Simulation summary

r2SCAN molecular dynamics predicts that one impact of a neutral 8 eV He atom on bare (100) face of W (incident along the normal, on a line that passes 1.87 Å from W at the top and 1.94 Å from W at the top, slab at 0 K) (remark: not checked against measurements; one trajectory, not a mean) has an outgoing kinetic energy of the scattered helium projectile of 7.34 eV, a retained energy fraction of reflected He of 91.7 %, an exit angle of the scattered He from the surface normal of 26 degrees and a total scattering angle of reflected He with respect to the incident beam direction of 154 degrees.